CdRh2In (Fm-3m, No. 225) | MS-PBEl | DOS near EF (about ±0.2 eV) 0.353 states/eV per atom | mean magnitude of the group velocity on the Fermi surface 6.315 10⁵ m/s
CaAg2Ge2 (I4/mmm, No. 139), +1% uniaxial strain along [110] | revTPSS | DOS near EF (about ±0.2 eV) 0.293 states/eV per atom